DFT results

r2SCAN+rVV10 run on a-SiC:H with 42 at.% H (modeled as Si40C44H60), reaction Si-CH3 + H2 → Si-H + CH4 of one molecule with one Si-CH3 bond, at one 1.89 Å bond picked for a low transition state, with the attacked Si bonded to 3 C and 1 Si, and the leaving C to 3 H and 1 Si at angles of 107°, 107° and 119° to the bond, in the product (remark: the glass is a bond-switching model) finished: Bader effective charge of the Si being attacked = 1.96 e, QTAIM charge of the molecule's attacking H atom = -0.66 e
r2SCAN+rVV10 run on amorphous SiOCN with 11 at.% H (Si40O40N18C10H14 model), reaction Si-C + H2 → Si-H + H-C of one molecule with one Si-C bond, at one 1.99 Å bond picked for a low transition state, with the attacked Si bonded to 2 O, 1 N and 1 C, and the leaving C to 4 Si at angles of 101°, 109° and 119° to the bond, with the molecule beside it, before it reacts (remark: the glass is a bond-switching model) finished: Bader effective charge of the Si being attacked = 3.05 e, Bader charge on the leaving C atom = -2.66 e, QTAIM charge of the molecule's attacking H atom = -0.02 e, AIM charge on the hydrogen atom being transferred = 0.03 e
r2SCAN+rVV10 run on OSG (SiCOH) with one methyl group per Si atom (modeled as Si22C22O33H66), reaction Si-CH3 + NH3 → Si-NH2 + CH4 of one molecule with one Si-CH3 bond, at one 1.84 Å bond picked as typical, with the attacked Si bonded to 3 O and 1 C, and the leaving C to 3 H and 1 Si at angles of 109°, 111° and 113° to the bond, with the molecule beside it, before it reacts (remark: the glass is a bond-switching model; other bonds change too) finished: Bader effective charge of the Si being attacked = 3.15 e, Bader charge on the leaving C atom = -0.75 e, AIM charge on the nitrogen atom from the reactant molecule = -1.30 e, AIM charge on the hydrogen atom being transferred = 0.42 e
r2SCAN+rVV10 run on porous carbon-doped oxide (SiCOH) with a methyl-to-silicon ratio of 2:3 (Si27C18O45H54 supercell), reaction Si-CH3 + H2O → Si-OH + CH4 of one molecule with one Si-CH3 bond, at one 1.83 Å bond picked for a low transition state, with the attacked Si bonded to 3 O and 1 C, and the leaving C to 3 H and 1 Si at angles of 110°, 110° and 112° to the bond, before the molecule comes (remark: the glass is a bond-switching model) finished: Bader effective charge of the Si being attacked = 3.16 e, Bader charge on the leaving C atom = -0.74 e
r2SCAN+rVV10 run on a-SiCN:H (39 at.% H, Si36N22C28H54), reaction Si-CH3 + NH3 → Si-NH2 + CH4 of one molecule with one Si-CH3 bond, at one 1.87 Å bond picked as typical, with the attacked Si bonded to 2 N and 2 C, and the leaving C to 3 H and 1 Si at angles of 107°, 111° and 115° to the bond, in the product (remark: the glass is a bond-switching model) finished: Bader effective charge of the Si being attacked = 2.99 e, AIM charge on the nitrogen atom from the reactant molecule = -1.64 e
r2SCAN+rVV10 run on SiO2 (amorphous, ordinary density, from bond switching), reaction Si-O + NH3 → Si-NH2 + H-O of one molecule with one Si-O bond, at one 1.62 Å bond picked as typical, with the attacked Si bonded to 4 O, and the leaving O to 2 Si at an angle of 157° to the bond, with the molecule beside it, before it reacts (remark: the glass is a bond-switching model) finished: Bader effective charge of the Si being attacked = 3.27 e, Bader charge on the leaving O atom = -1.65 e, AIM charge on the nitrogen atom from the reactant molecule = -1.20 e, AIM charge on the hydrogen atom being transferred = 0.42 e